Calculated properties

monoclinic HfO2 [P21/c], La on Hf's site next to La on Hf's site by hybrid DFT (HSE06) (remark: the host may rearrange around La_Hf–La_Hf(0)) → defect magnetic moment μ in the q = 0 state 0 μ_B
Ca₄N₄Ti [P-1, #2] by DFT (r2SCAN) → Ti–N nearest-neighbor distance 1.93 Å, Ca–N nearest-neighbor distance 2.38 Å